HSE06@PBE gives wurtzite AlSb a computed E_g of 1.58 eV. As measured, AlSb (zincblende, F-43m) has a band gap of 1.6 eV (0 K). PET-OMat-S (machine-learned potential) gives R8 Sn a ΔE vs. the cubic diamond phase of 51.65 meV/atom. LDA predicts that Y2GaAlN4 (space group Imma) (Imma-ordered, unlike-pair fraction 62%) has an enthalpy of formation of -1.34 eV atom⁻¹. PBEsol predicts that a two-dimensional structure of AlCl3 (in-plane strain: +2%, biaxial) has a lowest optical-branch frequency at the BZ center (negative for an imaginary mode) of 103.5 cm⁻¹. PBEsol predicts that Mg2LaNi9 (space group R-3m) (remark: doubtful) has a net magnetization of 0.16 μB per atom. PBE+D3(BJ) predicts that 3R-TaSe2 (space group R3m) has a near-Fermi-level density of states (DOS, window half-width ≈ 0.2 eV) of 0.782 states/eV per atom and an average band velocity magnitude at E_F of 2.765 10⁵ m/s. PBE+D3(BJ) predicts that Sb4SSeTe4 (space group C2/m) (at 4 GPa) has a unit-cell parameter a of 18.90 Å, a b of 4.079 Å, a unit-cell parameter c of 7.058 Å, a density ρ of 6.818 g cm⁻³, a nearest-neighbor distance averaged over all atoms of 2.898 Å and an average nearest-neighbor distance at the 6-coordinate Sb site of 2.915 Å. PET-MAD-S 1.6 (machine-learned potential) predicts that ZrSiS (space group P4/nmm) (+1.6% isotropic strain within the (110) plane) has a strain energy per atom of 6.829 meV/atom and a mean in-plane stress σ_∥ (positive = tensile) of 3.901 GPa. PBE gives NiAs-type MnSb (space group P6_3/mmc) (spins antiparallel between neighbouring (0001) planes) a net magnetization of 0.00 μB per atom. As measured, MnSb (P63/mmc) has a saturation moment per atom of 1.75 μB. MACE-MPA-0+D3(BJ) (machine-learned potential) gives SnSi2CO8 (space group C2) an average volume per atom of 11.9 Å³/atom. GW (G₀W₀@PBEsol) predicts that SrCa2F6 (space group I4/mmm) (uniaxial strain ∥ [100]: +3%) has a computed E_g of 10.30 eV. PBE gives Na2KIrF6 (space group Fm-3m) a computed E_g of 1.28 eV. LDA gives VWSe4 (space group P-6m2) a near-Fermi-level density of states (DOS, window half-width ≈ 0.2 eV) of 0.469 states/eV per atom, a spin polarization ratio near the Fermi energy of -12.95 % and a highest spin moment of any atom of 0.452 μB. MEAM (force field) gives NiPt (space group R-3m) (uniaxial strain ∥ [0001]: +2.4%) an average volume per atom of 13.3 Å³/atom. SCAN gives La2GaAlS6 (space group C2/m) a hole effective mass (harmonic mean over directions) of 0.539 m_e. r2SCAN predicts that a two-dimensional structure of Zr2S3Se has a computed E_g^dir of 1.389 eV.